DFT results

Q: What does HSE06 give for silver adatom on a free-standing trigonal-prismatic (2H) MoS2 monolayer (remark: such sites, shapes and spins missed their lab check)?
A: The elevation of the silver atom above the sheet's outer plane of atoms with charge 0 is 2.15 Å, the Bader charge on Ag (q = 0) is 0.27 e, the net magnetic moment from spin at q = -1 is 0.0 μ_B, the nearest-neighbour Ag–S distance in charge state -1 is 2.78 Å, the elevation of the silver atom above the sheet's outer plane of atoms with charge -1 is 2.17 Å and the Bader charge on Ag (q = -1) is 0.08 e.